Q: What does rev-vdW-DF2 give for Rh(cod) adsorbed on Rh(211) (cod: 1,5-cyclooctadiene)?
A: The minimum Rh(ads)-Rh(surf) bond distance is 2.61 Å, the maximum Rh–C bond distance in the adsorbate is 2.19 Å and the d_max(C-C) within the adsorbate is 1.54 Å.